Computed values

r2SCAN shifted to the HSE06 gap predicts that monoclinic Li4TlBiO6 in C2, #5 has a photon energy at which the direct absorption coefficient reaches 1 μm⁻¹ of 3.25 eV, a calculated excess of the optical onset over the energy gap of 0.48 eV, a photon energy at which the direct absorption coefficient reaches 10 μm⁻¹ of 3.76 eV, a direct contribution to the absorption coefficient at 589 nm of 0.00 per μm and a photovoltaic efficiency limit of a 0.5 μm film from direct optical transitions of 2.4 %.